With HSE06 on r2SCAN geometries, we obtain for an O atom (bonded to 1 In, 1 Ga and 2 Zn; 3.30 Å from the defect) at an O vacancy (charge +2; the missing O was bonded to 1 In and 2 Zn; nearest metals In at 2.2 Å, Zn at 2.4 Å, Zn at 2.5 Å, Ga at 2.7 Å and Ga at 2.8 Å) in am-InGaZnO₄ (remark: such values missed their lab check; a learned potential made the glass) a ¹⁷O quadrupolar coupling constant C_Q of -2.17 MHz.

With LAK on r2SCAN geometries, we obtain for an O atom (bonded to 3 In and 1 Zn; 2.69 Å from the defect) at an O vacancy holding one H (charge +1; as H on metal; the missing O was bonded to 3 In and 1 Zn; nearest metals In at 1.9 Å, In at 2.5 Å, Zn at 2.6 Å, In at 2.7 Å and In at 3.3 Å) in a-InGaZnO (In:Ga:Zn = 2:1:1) (remark: such values missed their lab check; a learned potential made the glass; includes a lasting rearrangement of the glass) a ¹⁷O quadrupolar coupling constant C_Q of -2.40 MHz.